First-principles data

transition-state structure for N diffusing into the Rh(110) slab, 1.6 N atoms/nm², between its most stable site on the surface and that up to 2.15 Å deep | rev-vdW-DF2 | vertical position of N above the clean surface's outermost atoms -0.37 Å | nearest N–Rh separation 1.82 Å | Bader charge of the nitrogen atom -0.70 e
vacancy-compensated Ca-doped Pca2₁ ZrO2, Ca on 3.12% of cation sites and vacancies on 1.56% of O sites, (001) film at +1% biaxial strain, one quasi-random Zr31CaO63 cell, uniform polarization reversal with the polar and spacer layers swapping roles | HSE06 on r²SCAN+rVV10 geometries | calculated energy band gap (at the transition state) 5.3 eV
adsorbed Ru monomer on compressively strained W(110) (3%, biaxial) | r²SCAN+rVV10 | shortest adatom–W bond length at the saddle point of the hop with the lowest activation energy 2.35 Å | transition-state height above the clean surface's topmost atom, for the lowest-barrier hop 1.89 Å | Bader charge at the saddle point for the most favorable hop -0.51 e | absolute value of the Hirshfeld-projected spin moment on the adatom, easiest-hop TS 0.00 μB
H loss from CH3CCHCCH3* to give CH3CCHCCH2* and H* on the Al-terminated (001) facet of θ-CuAl2 already covered by 10.9 O adatoms per nm², 1.46 nm² cell | harmonic transition-state theory on rev-vdW-DF2 (remark: this method missed its lab check on clean surfaces' barriers; the surface itself rearranges; the layer rearranges into a higher form than its reference, and a lower one may exist; the layer has a lower arrangement that the search missed; the barrier may be too high, as the path starts above the reactants' lowest state; may include a further rebuilding of the surface) | log10 kb (s⁻¹ per site, unit coverages) at 300 °C -9.3
clean (11-20) face of InN, reaction Si (adatom) + In (top layer) → Si (top layer) + In (adatom) (an adatom's exchange into the top layer), 1.40 nm² cell | r²SCAN+rVV10 | Bader charge of the reacting In atom at the transition state 0.70 e | Bader charge of the reacting Si atom at the transition state 2.14 e
rearranged F-containing amorphous HfO2 after replacement of 5.0 O/nm² with 2 F each, reaction O(surface) + 2 HF(g) → 2 F(surface) + H2O(g), 1.20 nm² cell | rev-vdW-DF2//r²SCAN+rVV10 (remark: not checked against measurements; a rebuilt layer, which a real surface needn't reach; one patch of a glass that a learned potential made) | avg. reaction energy, zero to current coverage -1.33 eV | average ΔE of reaction over the coverage range from 3.3 per nm² to the present coverage -1.07 eV
SiC (silicon carbide) in P63mc, hexagonal, antimony substituting for silicon at a (0001) quadruple Shockley-type stacking fault, (4,4) in Zhdanov notation,, 4H polytype, Zhdanov numbers counted towards the Si face, charge +1 | HSE06 on r²SCAN geometries (VASP) (remark: not checked against measurements; uncertain by about 0.01 eV from the potential step across the fault) | segregation energy (on the site nearest the fault plane, negative if bound, from the bulk's hexagonal site, from the side of the polar fault on which the guest's energy is lower) 0.130 eV | segregation energy (on the lowest site near the fault, negative if bound, from the bulk's hexagonal site, from the side of the polar fault on which the guest's energy is lower) 0.118 eV
CoSi2 (cobalt disilicide) in Fm-3m, cubic, fluorite-type structure, under a constant hydrostatic tension of 2 GPa, in tension along [100], other stresses relaxed, stress and strain counted from the hydrostatic state | RPBE (remark: past the first instability in r2SCAN) | true tensile stress at 60% strain 32.6 GPa | true tensile stress at 62.5% strain 32.4 GPa | true tensile stress at 65% strain 32.0 GPa
the gas-phase dissociative ionization e⁻ + TaF3(NH2) → TaF3⁺ + NH2 + 2 e⁻ | r²SCAN-D4//ωB97X-D3(BJ) (remark: not checked against measurements) | thermochemical reaction threshold ΔE(0 K) 11.82 eV
outward hopping of atomic N at the Mo(110) facet, 1.8 N atoms/nm², from its most stable site 2.15 to 4.3 Å deep to that up to 2.15 Å deep | r²SCAN+rVV10 on rescaled rev-vdW-DF2 geometries | ZPE-uncorrected overall barrier 1.23 eV
Σ5 (310)[001] symmetric tilt GB in CsCl-type NiAl with Ru on Ni sites, 1.29 solute atoms per nm² | r²SCAN + Landauer transport (remark: this method missed its lab check on pure metals' clean boundaries; may not be converged) | increase in resistance-area product over the clean boundary 0.027 fΩ m² | specific resistance 0.601 fΩ m² | mean electron reflectance 37.6 % | G/A (Landauer) 0.6248 ×10¹⁵ S/m²
atomic H adsorbed on hydroxylated anatase TiO2(001), with 4.7 terminal OH per nm², coverage 0.78 per nm² | RPBE-D3//r²SCAN+rVV10 (remark: not checked against measurements; a self-trapped state could be lower; the gap nearly closes, so it's sensitive to the cell and method; the real surface's reconstruction is left out) | binding energy to the surface (negative if bound) -2.36 eV | E_ads (vs. ½ H2) -0.07 eV